Simulation summary

Formula & Space group & Theory & Result \\
\hline
Zn2Ga2Sn & I4/mmm & DFT (r2SCAN) & mean Bader atomic volume of zinc 16.1 Å3; mean Bader atomic volume of gallium 18.5 Å3; mean Bader atomic volume of tin 25.2 Å3 \\
CaAgScF6 & P42nm, #102 & hybrid DFT (HSE06) & theoretical band gap 5.14 eV \\
ScPtSn & P-62c, #190 & DFT (r2SCAN) & Sc-3d N(E_F) per eV per Sc atom 0.59; Pt-5d N(E_F) per eV per Pt atom 0.19; Sn-5s N(E_F) per eV per Sn atom 0.037; Sn-5p N(E_F) per eV per Sn atom 0.28 \\
TiTaMo & C2/m, #12 & DFT (r2SCAN) & C11 293 GPa; C12 148 GPa; C13 123 GPa; C22 278 GPa; C23 147 GPa; C33 297 GPa \\
TlAgRhF6 & P312, #149 & DFT (r2SCAN) & basal-plane hole effective mass 5.0 m_e; m_h* along c 8.2 m_e \\
C18H15Br2NO2 & Pc, #7 & r²SCAN+rVV10 & b-axis electron effective mass 4.7 m_e; electron effective mass m_e* along the a direction 9.9 m_e \\
Sr2Cu2In & Cmmm, #65 & DFT (r2SCAN) & mean Bader atomic volume of strontium 20.6 Å3; mean Bader atomic volume of copper 24.2 Å3; mean Bader atomic volume of indium 40.8 Å3 \\
Ni5Rh6Ir & Cmmm & DFT (r2SCAN) & DOS at E_F 1.11 per eV per atom \\